First-principles data

Tl2ReF7 [C2/c] was studied in r2SCAN, where its mean spins with what they induce (Re) equals 2 μB.
Within r2SCAN, Li6Ir2Ga [R-3m] is found to have a plasma frequency of 5.51 eV, a rms Fermi velocity of 6.84 ×10⁵ m/s, a resistivity times mean free path of 12.0 ×10⁻¹⁶ Ω m², a lowest plasma frequency of 3.09 eV, a highest plasma frequency of 8.47 eV and a resistivity times mean free path along best axis of 5.33 ×10⁻¹⁶ Ω m².
Within r2SCAN+rVV10, antimony oxysulfide [P4/nmm] is found to have a mean Bader basin volume (Sb) of 18.8 Å³, a mean Bader basin volume (O) of 11.5 Å³ and a mean Bader basin volume (S) of 25.2 Å³.
Within r2SCAN+U, RbSrCrO4 [P21/m] is found to have an effective density of valence states at 300 K of 6.1e+20 per cm³, a distance to the next valence band of its spin of 0.05 eV and a distance to the valence top of the other spin of 2.40 eV.
α-zinc silicate was studied in r2SCAN, where its gap slope with pressure equals 33.1 meV/GPa, its calculated gap slope with log volume equals -4.54 eV, its calculated least direct gap slope with log volume equals -4.54 eV and its hydrostatic bulk modulus equals 137 GPa.
C12H22O2 [P2_1] was studied in r2SCAN+rVV10, where its mean Bader charge (C) equals 0.08 e, its mean Bader charge (H) equals 0.07 e and its mean Bader charge (O) equals -1.21 e.
ordered In1.5Ga0.5Bi [Pmc2_1] was studied in r2SCAN+rVV10, where its volume equals 27.6 Å³ per atom.
Within r2SCAN, PtIn4 [P4/mmm] is found to have a width of hyperbolic range of 0.00 eV and a mean interband ε2 from 800 to 2500 nm of 28.
Within r2SCAN, TiMnCoRh [F-43m] is found to have a permittivity at 633 nm (ε1) of 25 and a permittivity at 633 nm (ε2) of 31.
Within HSE06, AgCrSnSe3 [Cmcm] is found to have a calculated least direct gap of 1.39 eV and a calculated band gap with spin-orbit coupling of 0.97 eV.
Within r2SCAN+rVV10, CaICl2 [P-1] is found to have a mean Bader charge (Ca) of 1.60 e, a mean Bader charge (I) of 0.01 e and a mean Bader charge (Cl) of -0.80 e.
MnCo3Al2 [P-3m1] was studied in r2SCAN, where its log moment slope with log volume equals 0.89 and its hydrostatic bulk modulus equals 189 GPa.
Within r2SCAN shifted to the HSE06 gap, BaPuTiO6 [P-31c] is found to have a refractive index at long wavelengths of 2.09, an electronic permittivity of 4.35, a refractive index at 589 nm of 2.18, a birefringence at long wavelengths of 0.251, a birefringence at 589 nm of 0.318 and an onset of direct absorption at 1 per μm of 2.63 eV.
Ca3LaSn2 [Pmc2_1] was studied in r2SCAN, where its volume equals 32.7 Å³ per atom.
Within r2SCAN+rVV10, Cs3TbEr2S6 [C2/m] is found to have a volume of 28.2 Å³ per atom.
Within r2SCAN, YCo3Si2 [P6/mmm] is found to have a field gradient Vzz (Si) of -3.80 ×10²¹ V/m² and a field gradient's asymmetry (Si) of 0.00.